Simulation summary

Calculations on In in Si(001) at −1.5% strain under As at Δμ = −0.12 eV with r2SCAN yield a γ of 0.493 J/m2, a potential at the clearing threshold of -0.991 eV, an averaged surface stress of 1.84 N/m, a separation from the nearest phase boundary of 0.87 eV and an E_seg of -1.05 eV.